DFT results

When ordered Mo₀.₅W₂.₅Co (space group P-4m2) is calculated with HSE12s, the DOS within ~0.4 eV of EF is 0.412 states/eV per atom, the spin polarization around the Fermi energy is -2.82 % and the maximum site-projected spin moment is 2.609 Bohr magnetons.
We ran DFT-LDA on Ti2Ta2Cr (space group P-1) and found that its DOS within ~0.4 eV of EF is 1.312 states/eV per atom.
When RuNi₃Si₈ (space group Pm-3m) is calculated with r2SCAN meta-GGA, the DOS within ~0.4 eV of EF is 0.212 states/eV per atom.
When IrNiGe₄ (space group P4/mmm) is calculated with HSE06 hybrid DFT, the DOS within ~0.4 eV of EF is 0.227 states/eV per atom and the highest zone-center phonon frequency of the computed cell is 245.9 cm-1.